DFT results

crystal, symmetry, method, remark, heat of formation [eV atom⁻¹]
Mg3Ag13, "P4mm, No. 99", PBEsol, -, -0.13
InBAs2, "P3m1, No. 156", LAK, doubtful: it includes the strain energy of another functional's geometry, 0.21
GaVCSn, P3m1, PBE, doubtful, 0.45
Li2GaInO4, C2/m, PBEsol, -, -1.89